At the RPBE on rescaled rev-vdW-DF2 geometries level, Hf in place of one Ni atom 0.7 Å below the Si-terminated NiSi2(111) surface (remark: the same calculation in rev-vdW-DF2 missed its lab check on pure metals; reference state: a whole plane shifted sideways, so it may depend on the slab's size; reference state: metastable, as a structure with a displaced host atom lies lower) shows an impurity segregation energy, E(this site) − E(same site type 3.8 Å deep) of -1.27 eV.